Calculated properties

With r2SCAN+rVV10, we obtain for Ca<sub>2</sub>RuO<sub>5</sub> (space group P2<sub>1</sub>/c) a ρ<sub>calc</sub> of 4.39 g/cm³, an energy relative to the most stable decomposition products of 37 meV per atom and a cohesive energy (E<sub>coh</sub>) of 5.40 eV/atom.

With r2SCAN+U, we obtain for BeMn<sub>3</sub>O<sub>4</sub> (space group I-42m) a maximum on-site magnetic moment of 4.02 μ_B, a magnetization of 0.00 T and an energetic preference for ferromagnetism over the lowest-lying alternative ordering of -189.1 meV per magnetic atom.